DFT results

Formula & Space group & System & Theory & Volume per atom [A^3/atom] \\
\hline
monoclinic Tl2BaSn2Te4 & C2/m, no. 12 & +3% uniaxial strain along [010] & r2SCAN+rVV10 & 36.2 \\